First-principles data

karrooite (MgTi2O5) [Cmcm], Ir substituting for Mg, 1 in 6 | SevenNet-l3i5 (machine-learned potential) | energy of substitution 7.29 eV
In5P2Sb3 [Cm], neutral P vacancy (site 1 of 2), 40-atom cell, from the pure elements | LDA (remark: doubtful: it includes the strain energy of another functional's geometry) | defect formation energy 1.90 eV
orthorhombic Sc2AgZn [Pmma, no. 51] | r2SCAN | DOS within ~0.4 eV of EF 0.765 states/eV per atom
trigonal IrCo8Ni3 [P3m1, no. 156] | PET-OMat-S (machine-learned potential) | Voigt–Reuss–Hill shear modulus 98.53 GPa | isotropic Young's modulus in the Voigt–Reuss–Hill (VRH) scheme 247.3 GPa | elastic stiffness coefficient c11 322.6 GPa | elastic stiffness coefficient c12 113.0 GPa | elastic stiffness coefficient c13 78.52 GPa | elastic stiffness coefficient c33 330.9 GPa